First-principles data

Task: estimate the SevenNet-0 (machine-learned potential) result for BaNa2GeSSe3 (space group Cm) (+1% biaxial strain in the (001) plane).
Answer: E_strain 0.665 meV atom⁻¹ and average in-plane stress (σ_xx + σ_yy)/2 (tensile > 0) 0.372 GPa

Task: estimate the GGA-PBEsol result for zirconium dialuminide (space group I41/amd, No. 141).
Answer: near-Fermi-level density of states (DOS, window half-width ≈ 0.4 eV) 0.344 states/eV per atom

Q: What does r²SCAN give for Pd12TiSc3 (space group P-3m1, No. 164)?
A: The E_form is -0.82 eV/atom.

Q: What does r2SCAN+D3(BJ) give for MoSeTe (space group C2/m, No. 12)?
A: The closest interatomic contact involving molybdenum is 2.495 Å.

Q: What does PET-MAD-S 1.6 (machine-learned potential) give for LaNaK2F6 (space group P4/mbm, No. 127)?
A: The volume is 18.1 Å^3/atom.

Task: estimate the WC result for SnAl3IrY3Ge (space group P-6, No. 174) (+1.5% uniaxial deformation along [11-20]).
Answer: near-Fermi-level density of states (DOS, window half-width ≈ 0.2 eV) 0.270 states/eV per atom

Q: What does GGA-PBEsol give for Nb3Cr3Ge2 (space group R32)?
A: The ρ is 8.508 g/cm³, the average nearest-neighbor distance is 2.478 Å, the length of lattice vector a is 6.841 Å, the cell parameter along the c axis is 8.378 Å and the mean bond length between the Nb site and its 14 nearest neighbours is 2.816 Å.

Q: What does r²SCAN give for Mn8Ge (space group I4/mmm, No. 139) (-1.6% equibiaxial strain in (001))?
A: The volume is 10.7 Å^3/atom.

Q: What does optPBE-vdW give for NiCo6Ag (space group P4/mmm)?
A: The calculated band-gap energy is 0.00 eV.

Q: What does GFN1-xTB (tight binding) give for Mo2SSe3 (space group P3m1) (+3% biaxial strain in the (0001) plane) (remark: doubtful: it relaxed to a cell whose proportions differ from the given one's by over 8%)?
A: The lowest zone-centre optic mode frequency (negative when imaginary) is 12.90 1/cm.

Q: What does GGA-PBEsol give for InCuSi2O6 (space group R3, No. 146) (+0.5% equibiaxial strain in (0001))?
A: The E_strain is 0.589 meV atom⁻¹ and the average in-plane stress (σ_xx + σ_yy)/2 (tensile > 0) is 2.229 GPa.

Q: What does WC give for Sn5C3Ge2 (space group P3m1, No. 156)?
A: The near-Fermi-level density of states (DOS, window half-width ≈ 0.2 eV) is 0.165 states/eV per atom.

Q: What does SCAN0 give for Pb3P2Se6 (space group P-3, No. 147)?
A: The calculated lowest direct band-gap energy E_dir is 2.679 eV.

Q: What does GGA-PBEsol give for Ta4Li3CsS12 (space group Im-3, No. 204) (remark: doubtful: the gap is so narrow that the bands may be crossed or inverted)?
A: The calculated band-gap energy is 0.12 eV.

Task: estimate the vdW-DF-cx result for PtSn2VS8 (space group P2/m, No. 10) (uniaxial ε_[100] = -3.6%, ε_⊥ = 0).
Answer: near-Fermi-level density of states (DOS, window half-width ≈ 0.4 eV) 0.303 states/eV per atom, spin polarisation in the vicinity of the Fermi level 57.09 % and maximum local spin moment 1.167 μ_B

Q: What does TASK give for TaW2Al5 (space group P4/mmm)?
A: The reflectance (589 nm) is 50.92 %, the refractive index n (λ = 589 nm) is 3.950, the extinction coefficient κ (λ = 589 nm) is 2.773, the refractive index n (λ = 193 nm) is 1.845 and the extinction coefficient κ (λ = 193 nm) is 2.005.

Q: What does GGA-PBEsol give for Na2BeF4 (space group I-42m, No. 121)?
A: The average electron effective mass is 0.62 m₀.

Task: estimate the r²SCAN result for BaSrGa2Cl10 (space group Imm2).
Answer: E_form -1.80 eV/atom

Q: What does PET-OMat-S (machine-learned potential) give for Ga3Pu (space group Pm-3m, No. 221)?
A: The volume is 19.6 Å^3/atom.

Q: What does SCAN give for Sn2CdSe3 (space group Immm, No. 71)?
A: The E_form is -0.42 eV/atom.

Task: estimate the HSE result for AlIr2Mn2Ti2Ge (space group P-4m2, No. 115).
Answer: volume 13.3 Å^3/atom

Q: What does LDA give for Ti2GeN (space group P63/mmc, No. 194)?
A: The near-Fermi-level density of states (DOS, window half-width ≈ 0.2 eV) is 0.544 states/eV per atom.

Task: estimate the r²SCAN result for HfCuGa2 (space group Cmcm) (at 2 GPa).
Answer: length of lattice vector a 3.962 Å, cell length b 9.833 Å, cell parameter along the c axis 6.328 Å, ρ 10.28 g/cm³, average nearest-neighbor distance 2.571 Å and minimum first-shell coordination distance d_min of Ga 2.495 Å

Q: What does HLE17 give for GaAuK2F6 (space group C2/m, No. 12)?
A: The average electron effective mass is 1.06 m₀.